formula  system  method  remark  energy of the solute at its most stable segregation site minus that on a substitutional site in bulk IrAl [eV]
Ag_Al at the Σ3 (111)[1-10] STGB in CsCl-type IrAl  one solute atom per 0.62 nm²  DFT (PBEsol)  not checked against measurements  -0.42